compound	space group	functional	remark	E_mix (ref. Au5SnAs2 and Pd5SnAs2, both Immm) [meV atom⁻¹]
PdAu4SnAs2	Immm	rev-vdW-DF2	doubtful: it includes the strain energy of another functional's geometry	-6.917